Computed values

Formula  Symmetry  Case  Functional  Remark  Result
4H-CSi  P63mc  pair made of a scandium atom occupying a silicon lattice site and a scandium atom occupying a silicon lattice site (Sc_Si–Sc_Si), Si(k) and Si(k) sites, total magnetization 1 μ_B (q = -1) and 0 μ_B (q = -2)  hybrid DFT (HSE06)  the pair isn't bound at some charges  transition level ε(2-/-) measured from the VBM 0.93 eV; transition level ε(2-/-) measured down from the CBM 2.21 eV
monoclinic ZrO2  P21/c  F on O's site next to Nb on Zr's site, in its lowest form at each charge  DFT (r2SCAN)  not checked against measurements  transition level ε(0/+) measured from the VBM 3.39 eV; rate of change with pressure of E_T − E_V for the (+1/0) level 27 meV/GPa; d(E_C − E_T)/dp, +1/0 level -26 meV/GPa
alpha-Al2O3  -  interstitial platinum atom (Pt_i), net magnetization 0 μB (q = +2), 1 μB (q = +1)  hybrid DFT (HSE06)  -  transition level ε(+/2+) measured from the VBM 3.82 eV; transition level ε(+/2+) measured down from the CBM 4.29 eV
diamond cubic Si  -  sulfur–vacancy pair (S_Si–V_Si), lowest-energy configuration for each charge state  hybrid DFT (HSE06)  the spin is unsure  acceptor ionization energy (-/0) 1.06 eV; rate of change with pressure of E_T − E_V for the (0/-1) level 26 meV/GPa; d(E_C − E_T)/dp, 0/-1 level -44 meV/GPa
bixbyite In2O3  -  pair made of an interstitial fluorine atom and an interstitial hydrogen atom (F_i–H_i), net magnetization 1 μB (q = +1), 0 μB (q = 0)  DD-r²SCAN  the host itself traps this carrier about as well  transition level ε(0/+) measured from the VBM 0.76 eV; donor ionization energy (0/+) 2.76 eV
interstitial O in amorphous Ga2O3  -  at a site where it rests at charge 0 as a peroxide ion, with O bonded to Ga at 1.93 Å, Ga at 1.95 Å, and O bonded to Ga at 1.93 Å  hybrid DFT (HSE06)  a learned potential made the glass; not checked against measurements, and a related check on crystals missed; one site in one model; includes a lasting rearrangement of the glass  transition level ε(2-/0) measured from the VBM 2.05 eV
wurtzite GaN  P63mc  pair made of an interstitial fluorine atom and an interstitial hydrogen atom (F_i–H_i), total magnetic moment 1 μB for q = +1 and 0 μB for q = 0, metastable configuration at q = 0  HISS  the same atoms are lower as another defect; this method missed its lab check  transition level ε(0/+) measured from the VBM 0.74 eV; donor ionization energy (0/+) 3.32 eV
YAG (Y3Al5O12)  Ia-3d  P on Y's site  hybrid DFT (HSE06)  the host's gap may be too narrow  transition level ε(2-/0) measured from the VBM 5.02 eV; transition level ε(2-/0) measured down from the CBM 1.26 eV
rock-salt MgO  -  carbon atom occupying an oxygen lattice site (C_O), net magnetization 1 μB (q = -1), 0 μB (q = -2)  hybrid DFT (HSE06)  -  transition level ε(2-/-) measured from the VBM 4.86 eV; transition level ε(2-/-) measured down from the CBM 1.68 eV
interstitially incorporated Zn in amorphous HfO2  -  energetically preferred site of each cell, arithmetic mean over cells  DD-PBE0 on r²SCAN geometries  not checked against measurements; a learned potential made the glass; a charge between them is left out, as it didn't stay on the guest  transition level ε(0/2+) measured from the VBM 4.30 eV
monoclinic Al7BN8  Cm  interstitial lithium atom (Li_i), chemically ordered alloy  hybrid DFT (HSE06)  a lower state may be missing; the carriers may be the host's own; the host's gap may be too narrow; this method missed its lab check  transition level ε(0/+) measured from the VBM 3.88 eV; donor ionization energy (0/+) 1.17 eV
β-Si3N4  P63/m  C on Si's site, net spin 1 μB at charge -1 and 0 μB at charge -2  DFT (r2SCAN)  one charge is never the lowest (negative U); this method missed its lab check  transition level ε(2-/-) measured from the VBM 3.63 eV; transition level ε(2-/-) measured down from the CBM 1.36 eV
hafnon (HfO4Si)  -  silicon antisite on the hafnium site (Si_Hf), net magnetization 1 μB (q = +1), 0 μB (q = 0)  DFT (r2SCAN)  the same atoms are lower as another defect; this method missed its lab check  transition level ε(0/+) measured from the VBM 0.08 eV; donor ionization energy (0/+) 5.92 eV
ordered Hf0.5Zr0.5O2  Pc  pair made of a magnesium atom occupying a hafnium lattice site and an interstitial hydrogen atom (Mg_Hf–H_i), total magnetic moment 1 μB for q = 0 and 0 μB for q = -1, metastable configuration at q = -1  HISS  one charge is never the lowest (negative U); this method missed its lab check  acceptor ionization energy (-/0) 1.54 eV; transition level ε(-/0) measured down from the CBM 4.95 eV
Pb substitutional at the Ga site of freestanding single-layer GaSe  -  -  rev-vdW-DF2  such values missed their lab check  transition level ε(0/+) measured from the VBM 0.92 eV; donor ionization energy (0/+) 0.94 eV; charge-state transition energy E(+1/0) on the absolute vacuum scale -5.10 eV; acceptor ionization energy (-/0) 1.55 eV; transition level ε(-/0) measured down from the CBM 0.31 eV; charge-state transition energy E(0/-1) on the absolute vacuum scale -4.46 eV
trigonal FOY  -  arsenic atom occupying an oxygen lattice site (As_O)  G0W0 from r²SCAN + r²SCAN relaxation energies  the host's gap may be too narrow; not converged with the cell's size; not checked against measurements  transition level ε(+/3+) measured from the VBM 3.46 eV
cubic ordered Ga0.75Al0.25P  P-43m  rhodium atom occupying a gallium lattice site (Rh_Ga), chemically ordered alloy  DD-RSH-CAM  less sure for a partly filled d or f shell; a lower state may be missing  transition level ε(0/+) measured from the VBM 0.60 eV; donor ionization energy (0/+) 1.77 eV; acceptor ionization energy (-/0) 1.08 eV; transition level ε(-/0) measured down from the CBM 1.30 eV
interstitially incorporated Ni in amorphous Zr2Al2O7  -  energetically preferred site of each cell, arithmetic mean over cells  r²SCAN+rVV10 on r²SCAN geometries  not checked against measurements; a learned potential made the glass  transition level ε(2+/3+) measured from the VBM 0.51 eV; transition level ε(+/2+) measured from the VBM 2.39 eV
interstitially incorporated In in amorphous LaAlO3  -  energetically preferred site of each cell, arithmetic mean over cells  r²SCAN+rVV10 on r²SCAN geometries  not checked against measurements; a learned potential made the glass; charge or spin leaves the guest in some cells  transition level ε(0/+) measured from the VBM 3.49 eV
tetragonal ordered Ga0.5Al0.5Sb  P-4m2  tungsten atom occupying a gallium lattice site (W_Ga), chemically ordered alloy  hybrid DFT (HSE06)  spin-orbit coupling matters here, and is left out; less sure for a partly filled d or f shell  transition level ε(0/+) measured from the VBM 0.63 eV; donor ionization energy (0/+) 0.46 eV
cubic BN  F-43m  silver atom occupying a boron lattice site (Ag_B)  r²SCAN with HSE06 band edges + a polaron self-interaction correction  less sure for a partly filled d or f shell; the host's gap may be too narrow  transition level ε(2-/-) measured from the VBM 4.05 eV; transition level ε(2-/-) measured down from the CBM 1.74 eV
zinc-blende Si0.5Ge0.5  -  pair made of a phosphorus atom occupying a silicon lattice site and a vacancy on the silicon sublattice (P_Si–V_Si), alloy with ordered site occupancy, spin-only moment 0 μ_B at charge state +1, 1 μ_B at charge state 0  DD-r²SCAN  the same atoms are lower as another defect; the spin is unsure  transition level ε(0/+) measured from the VBM 0.09 eV; donor ionization energy (0/+) 1.01 eV
rutile O2Ti  -  vacancy on the titanium sublattice (V_Ti), net magnetization 2 μB (q = 0), 1 μB (q = -1)  DD-r²SCAN  one charge is never the lowest (negative U); depends on the cell's size  acceptor ionization energy (-/0) 1.43 eV; transition level ε(-/0) measured down from the CBM 2.05 eV
zinc-blende CdTe  F-43m  interstitial H  r²SCAN+rVV10 with HSE06 band edges  spin-orbit coupling matters here, and is left out  transition level ε(-/+) measured from the VBM 1.18 eV; transition level ε(-/+) measured down from the CBM 0.39 eV
Al_Sn in free-standing puckered monolayer SnS  -  -  r²SCAN+rVV10 + SOC  such values missed their lab check  transition level ε(0/+) measured from the VBM 1.17 eV; donor ionization energy (0/+) 0.61 eV; charge-state transition energy E(+1/0) on the absolute vacuum scale -3.79 eV; acceptor ionization energy (-/0) 1.44 eV; transition level ε(-/0) measured down from the CBM 0.35 eV; charge-state transition energy E(0/-1) on the absolute vacuum scale -3.52 eV
2H-MoTe2  -  lead atom occupying a molybdenum lattice site (Pb_Mo)  G0W0 from r²SCAN + r²SCAN+rVV10 relaxation energies  spin-orbit coupling matters here, and is left out; a charge may not be stable; not converged with the cell's size; not checked against measurements  transition level ε(2-/-) measured from the VBM 1.00 eV
wurtzite AlN  P63mc  Be on Al's site next to Li on Al's site, in its lowest form at each charge  DD-r²SCAN  the spin is unsure; not checked against measurements  acceptor ionization energy (-/0) 1.45 eV; rate of change with pressure of E_T − E_V for the (0/-1) level -3 meV/GPa; d(E_C − E_T)/dp, 0/-1 level 47 meV/GPa
substrate-free 1L 2H-WSe2 containing an intralayer Nb interstitial  -  -  r²SCAN+rVV10  the same atoms are lower as another defect; such values missed their lab check  transition level ε(0/+) measured from the VBM 0.89 eV; donor ionization energy (0/+) 0.81 eV; charge-state transition energy E(+1/0) on the absolute vacuum scale -4.45 eV; acceptor ionization energy (-/0) 1.47 eV; transition level ε(-/0) measured down from the CBM 0.23 eV; charge-state transition energy E(0/-1) on the absolute vacuum scale -3.87 eV
wurtzite ZnO  P63mc  P on O's site, net spin 0 μB at charge +1 and 1 μB at charge 0  hybrid DFT (HSE06)  one charge is never the lowest (negative U)  transition level ε(0/+) measured from the VBM 1.26 eV; donor ionization energy (0/+) 1.29 eV
rutile GeO2  P42/mnm  nickel atom occupying a germanium lattice site (Ni_Ge)  G0W0 from r²SCAN + r²SCAN relaxation energies  less sure for a partly filled d or f shell; the host's gap may be too narrow; not converged with the cell's size; not checked against measurements  acceptor ionization energy (-/0) 2.07 eV
in-layer Co interstitial in free-standing InSe monolayer  -  -  hybrid DFT (HSE06)  such values missed their lab check  transition level ε(0/+) measured from the VBM 1.61 eV; donor ionization energy (0/+) 0.66 eV; charge-state transition energy E(+1/0) on the absolute vacuum scale -4.82 eV; acceptor ionization energy (-/0) 2.63 eV; transition level ε(-/0) measured down from the CBM -0.36 eV; charge-state transition energy E(0/-1) on the absolute vacuum scale -3.81 eV
monoclinic HfO2  P21/c  F on O's site next to S on O's site, in its lowest form at each charge  hybrid DFT (HSE06)  the pair may not be bound; not checked against measurements  transition level ε(+/3+) measured from the VBM 1.84 eV; rate of change with pressure of E_T − E_V for the (+3/+1) level -15 meV/GPa; d(E_C − E_T)/dp, +3/+1 level 15 meV/GPa